[DFT (PBEsol)] GeSi2C3 [Cm, no. 8], neutral vacant silicon site (site 3 of 4), cell size N_atoms = 36: mean radial displacement of the defect's first coordination shell (positive outward) = 0.071 angstrom, greatest distance moved by any host atom = 0.230 angstrom
[DFT (PBEsol)] CoMnGe2 [P6/mmm, no. 191]: E_form = -0.23 eV per atom
[DFT (PBEsol)] LiAsSe2 [C2/m, no. 12], (110)-oriented surface, film 10.8 angstroms in thickness: CBM depth below vacuum = 4.61 eV
[r2SCAN meta-GGA] PtSTe [P3m1, no. 156], (11-20)-oriented surface, film 5.8 angstroms in thickness (remark: doubtful): N(E) within ~0.2 eV of EF = 0.310 states/eV per atom
[DFT-LDA] Bi2Sb2SeTe5, neutral Te-on-Bi antisite in a sheet, 20-atom cell, from the pure elements (remark: doubtful: it includes the strain energy of another functional's geometry): E_form = 1.09 eV
[PET-OMAD-S (machine-learned potential)] ZnHgSSe [P3m1, no. 156]: E_form = -0.42 eV per atom
[rSCAN] MoW2Nb [C2/m, no. 12]: N(E) within ~0.4 eV of EF = 0.441 states/eV per atom
[rVV10] WNbS2Te2 [P3m1] (remark: doubtful: the average over energy may be far from the value at the Fermi level itself, and can even change the other way): N(E) within ~0.4 eV of EF = 0.451 states/eV per atom
[DFT (PBE)] GeSc2SeTe3 [Imm2, no. 44], (100)-oriented surface, film 8.7 angstroms in thickness: VBM depth below vacuum = 4.68 eV
[DFT-LDA] Cd5S3Se2 [I-4m2, no. 119], (100)-oriented surface, film 8.4 angstroms in thickness: theoretical bandgap = 1.52 eV
[rVV10] NbTaLi2O6 [R3, no. 146]: theoretical largest eigenvalue gap in the neighborhood of the Fermi level = 3.559 eV, theoretical HOMO-LUMO energy gap ΔEHL = 3.559 eV
[DFT-LDA] Sn2ZrSe6 [C2/m, no. 12]: theoretical bandgap = 0.00 eV
[HSE06@PBE] ZrHfO4 [P2_1, no. 4], (001)-oriented surface, film 5.3 angstroms in thickness: theoretical smallest valence-to-conduction band gap at the same k-point = 3.735 eV
[DFT (PBE)] Au2RbCsSe2, (010) slab, slab thickness of about 11 Å, indexed in the ordered cell, Rb atoms nearest the surface replaced with K: CBM depth below vacuum = 2.59 eV
[DFT-LDA] K2ClBr [R-3m, no. 166], (10-10)-oriented surface, film 7.6 angstroms in thickness: mean NN distance = 2.942 angstrom, vertical distance between the film's topmost and bottommost nuclei = 7.570 angstrom, shortest nearest-neighbor distance = 2.827 angstrom
[DFT-LDA] Bi2MnTe4 [R-3m, no. 166], two-dimensional structure, 1L: total magnetic moment per atom = 0.71 Bohr magnetons per atom
[DFT (PBE)] Re [P6_3/mmc, no. 194], (0001)-oriented surface, film 6.7 angstroms in thickness: N(E) within ~0.2 eV of EF = 1.136 states/eV per atom
[DFT (PBE)] Bi8PdPt3 [R-3, no. 148]: E_form = -0.22 eV per atom
[DFT (PBE)] Cu2Ni [Fm-3m, no. 225], aluminum on the nickel site, 1/8 substitution (remark: doubtful: it includes the strain energy of another functional's geometry): substitution energy = -0.85 eV
[r2SCAN meta-GGA] Ga2NAs [P3m1, no. 156], neutral vacant arsenic site, 36-site supercell, all Δμ = 0 relative to the elemental phases (remark: doubtful: it includes the strain energy of another functional's geometry): E_form = 1.16 eV
[DFT (PBE)] Ba3Zr2O7 [I4/mmm], neutral O vacancy (site 2 of 3), 24-atom cell (remark: doubtful): total spin moment ms of the cell = 0.109 Bohr magnetons, highest spin magnetic moment among all atomic sites = 0.004 Bohr magnetons
[DFT (PBE)] Zn2HgCdS4 [Cm, no. 8] (remark: doubtful: it includes the strain energy of another functional's geometry): E_form = -0.62 eV per atom
[r2SCAN+rVV10] InScYN3 [I4mm, no. 107], neutral vacant scandium site, 30-site supercell, all Δμ = 0 relative to the elemental phases: E_form = 9.61 eV
[DFT-LDA] VHfSi [P4/nmm, no. 129], (100)-oriented surface, film 3.6 angstroms in thickness: work function = 4.18 eV